Computed values

short-circuited W(110)/wurtzite Al0.67Sc0.33N(0001)/W(110) capacitor, 8 cation planes thick, ordered alloy with zigzag chains of the rarer cation, bcc W strained to fit the film, abrupt single-domain model, with 1/3 N added for each outermost cation at its top interface, polarized toward the top interface / r²SCAN+rVV10 (remark: not checked against measurements; includes any change in the interface's reconstruction) / formation energy with respect to the stoichiometric interface and N2 at 0 K, without corrections: -2.30 eV per N added
short-circuited Ru(0001)/wurtzite AlN(0001)/Ru(0001) capacitor, 8 cation planes thick, hcp Ru strained to fit the film, abrupt single-domain model, with 2/3 N added for each outermost cation at its top interface, polarized away from the top interface / PBEsol on r²SCAN+rVV10 geometries (remark: not checked against measurements; includes any change in the interface's reconstruction) / formation energy with respect to the stoichiometric interface and N2 at 0 K, without corrections: 0.23 eV per N added